Q: What does PBEsol (partly with r2SCAN force constants) + T-matrix and Boltzmann transport give for Co_C in 4H-SiC (P6_3mc, No. 186) (4H polytype, Co displaced from the quasi-cubic C site into a vacancy-interstitial-like configuration, q = -1, defect density 1e20 cm^-3, without phonon-carrier scattering, within the RTA at 300 K) (remark: the same calculation in r2SCAN missed its lab check on dopants that give free carriers; the defect's scattering is probably a little low; from a small supercell, whose images affect the defect strongly)?
A: The frequency up to which the spectral thermal conductivity integrates to 50% of κ_lat is 2.3 THz and the phonon MFP at 50% thermal conductivity accumulation is 1700 nm.

Task: estimate the HSE06 (partly with r2SCAN force constants) + T-matrix and Boltzmann transport result for Sb on C's site in C (Fd-3m) (neutral, 1 unpaired electron, 1e20 defects/cm³, 300 K, relaxation-time approximation) (remark: the same calculation in r2SCAN missed its lab check; leaves out scattering by the defect's spin or reorientation; rough, as its electronic state depends on the k-points; the force constants are rough).
Answer: frequency up to which the spectral thermal conductivity integrates to 50% of κ_lat 11 THz and phonon MFP at 50% thermal conductivity accumulation 120 nm